DFT results

Formula & Space group & Method & Result \\
\hline
Co2PdSe6 & C2/m & r²SCAN+rVV10 & unscreened intraband plasma energy 2.95 eV; smallest principal value of unscreened ħω_p 1.77 eV; lowest bulk plasmon energy 20.66 eV; percentage of solar radiation absorbed by an opaque slab 49 %; luminous transmittance of a 10 nm thick film 25 %; spectral extent of optical hyperbolicity 0.00 eV \\
Hf2ZrSi & Cmcm & r²SCAN & unscreened intraband plasma energy 3.40 eV; smallest principal value of unscreened ħω_p 2.09 eV; lowest bulk plasmon energy 17.45 eV; localised surface plasmon Q factor (−ε_1/ε_2) for 633 nm light 0.07; percentage of solar radiation absorbed by an opaque slab 45 %; luminous transmittance of a 10 nm thick film 25 % \\
Ir3Te8 & R-3 & r²SCAN+rVV10 & unscreened intraband plasma energy 2.44 eV; smallest principal value of unscreened ħω_p 1.67 eV; lowest bulk plasmon energy 0.57 eV; width of the transparency window above the plasmon 0.04 eV; percentage of solar radiation absorbed by an opaque slab 54 %; luminous transmittance of a 10 nm thick film 23 % \\
La2Mg4RhPd & Amm2 & r²SCAN & unscreened intraband plasma energy 3.35 eV; smallest principal value of unscreened ħω_p 2.42 eV; lowest bulk plasmon energy 11.13 eV; localised surface plasmon Q factor (−ε_1/ε_2) for 633 nm light 0.16; percentage of solar radiation absorbed by an opaque slab 40 %; luminous transmittance of a 10 nm thick film 25 % \\
YNiRuGa2 & I-4m2 & r²SCAN & unscreened intraband plasma energy 4.06 eV; smallest principal value of unscreened ħω_p 3.79 eV; lowest bulk plasmon energy 14.44 eV; localised surface plasmon Q factor (−ε_1/ε_2) for 633 nm light 0.29; percentage of solar radiation absorbed by an opaque slab 43 %; luminous transmittance of a 10 nm thick film 31 % \\
CaYCuSi3 & Fmmm & r²SCAN & unscreened intraband plasma energy 3.48 eV; smallest principal value of unscreened ħω_p 2.61 eV; lowest bulk plasmon energy 14.94 eV; percentage of solar radiation absorbed by an opaque slab 53 %; luminous transmittance of a 10 nm thick film 27 %; spectral extent of optical hyperbolicity 0.00 eV \\
Sr2Pt4ZnAs3 & P-4m2 & r²SCAN & unscreened intraband plasma energy 4.16 eV; smallest principal value of unscreened ħω_p 3.40 eV; lowest bulk plasmon energy 14.20 eV; localised surface plasmon Q factor (−ε_1/ε_2) for 633 nm light 0.05; percentage of solar radiation absorbed by an opaque slab 46 %; luminous transmittance of a 10 nm thick film 33 % \\
YPd2Cu2Ag & Imm2 & r²SCAN & unscreened intraband plasma energy 4.13 eV; smallest principal value of unscreened ħω_p 3.68 eV; lowest bulk plasmon energy 9.00 eV; localised surface plasmon Q factor (−ε_1/ε_2) for 633 nm light 0.24; percentage of solar radiation absorbed by an opaque slab 38 %; luminous transmittance of a 10 nm thick film 23 % \\